With HSE06, we obtain for cubic Pb2ScTaO6 (space group Fm-3m) a theoretical smallest direct band-gap energy Eg,dir of 3.65 eV, a theoretical Eg (with SOC) of 3.26 eV and a crystal density of 9.13 g/cm3.
Calculations on the triclinic Ag4SnSe5(01-1) surface (space group P-1) with r²SCAN+rVV10 yield a valence band maximum below the vacuum level of 5.45 eV.
With r²SCAN+rVV10, we obtain for triclinic Ag8Hg16In7NbSe32 (space group P1) a crystal density of 6.93 g/cm3, an energy above the lowest-energy combination of other phases of 59 meV per atom, an atomization energy per atom of 2.66 eV/atom and a total density of states (TDOS) at EF of 0.07 per eV per atom.
With r2SCAN, we obtain for the (211) surface of LaCu3O4 (space group Pm-3n) a surface energy of 0.75 J/m².
With r2SCAN, we obtain for the (001) surface of La4Al6O15 (space group C2/c) a surface energy of 1.12 J/m².
With r2SCAN, we obtain for rhombohedral GdMo16O44 (space group R-3) an elastic shear modulus of 31 GPa and a Young's modulus E of 75 GPa.
Calculations on orthorhombic BaCuZn2 (space group Cmcm) with r2SCAN yield a crystal density of 6.07 g/cm3, an energy above the lowest-energy combination of other phases of -4 meV per atom, an atomization energy per atom of 2.41 eV/atom and a total density of states (TDOS) at EF of 0.42 per eV per atom.
With the study of adsorption in HSE06+D4 (starting from r²SCAN's structures), we obtain for the (001) surface of ScHfSb (space group P4/nmm) an energy of adsorption of hydrogen from D4-corrected HSE06 of -0.13 eV.
With r²SCAN+rVV10, we obtain for ScTa3O9 (space group P21/m) an elastic shear modulus of 76 GPa and a Young's modulus E of 196 GPa.
With PBEsol, we obtain for Cu2ScO4 (space group C2/c) (compare: mixture) a V0 (PBEsol) of 9.76 Å³/atom, a PBEsol formation enthalpy ΔHf at 0 K of -1.656 eV/atom and a PBEsol max. site moment of 0.34 μ_B.
With HSE06, we obtain for orthorhombic BaMn2O3 (space group Immm) a theoretical electronic band gap of 2.70 eV.
With RPBE, we obtain for the (0001) surface of Co3Ni (space group P63/mmc) a RPBE-calculated oxygen adsorption energy ΔE_O* of 0.051 eV.
Calculations on tetragonal Sr9In4H (space group I4/m) with r²SCAN+rVV10 yield a bulk modulus K of 25 GPa.
With r2SCAN, we obtain for cubic ordered Mg0.75Zn0.25O (space group Pm-3m) an electronic contribution to the dielectric constant from r2SCAN of 3.43.
Calculations on a neutral N-site vacancy in hexagonal YHf3N4 (space group P6_3/mmc) with r2SCAN yield a vacancy-induced change in total magnetic moment of 0.00 μ_B.
With r2SCAN, we obtain for tetragonal Ag2GaAlSe4 (space group I-4) a volume of 24.7 Å³/atom.
Calculations on tetragonal Nb2MoSi (space group P4_2/nbc) (nonmagnetic calculation) with r2SCAN yield an E_f of -0.42 eV/atom.
Calculations on BaCuAs (space group P63/mmc) with r2SCAN yield a volume of 25.1 Å³/atom.
Calculations on sphalerite ZnSe with HSE06 yield a theoretical smallest direct band-gap energy Eg,dir of 2.48 eV and a theoretical Eg (with SOC) of 2.34 eV. Experimentally, it has a band gap of 2.6 eV (0 K) and a band gap of 2.6 eV (cubic).
With r2SCAN, we obtain for orthorhombic TaPd2Cu (space group Pmmn) a volume of 14.6 Å³/atom.
Calculations on the tetragonal CdGa2SiN4(110) surface (space group I-42m) with r2SCAN yield a surface energy of 1.92 J/m².
With r2SCAN, we obtain for CoNi7Ge8 (space group P-1) a bulk modulus K of 153 GPa.
Calculations on the tetragonal YAg16Ga7B8S32(110) surface (space group I-4) with r2SCAN yield a surface energy of 0.36 J/m².
With G0W0@r²SCAN (with r²SCAN's spin-orbit coupling added), we obtain for cubic RuTeSe (space group P2_13) a theoretical spin-orbit-corrected G0W0 minimum direct gap of 0.68 eV and a theoretical offset of the smallest direct gap above the band gap in G0W0 with SOC of 0.17 eV.